Simulation summary

| Formula | Space group | System | Theory | Remark | Result |
|---|---|---|---|---|---|
| Li2AuAlSb2 | Pna21 | - | HSE06 | - | net magnetic moment μ 0.0 μ_B/atom |
| MgNbB4 | P6/mmm | (0001) surface plane | r2SCAN | - | E_vac − EF 3.7 eV |
| RbPrSe4 | I4/mcm | - | HSE06 | 4f levels left out | computed lowest direct bandgap 2.11 eV |
| Rb3KLi2Fe2F12 | Pn-3m | - | r2SCAN | - | average volume per atom 14 A^3/atom |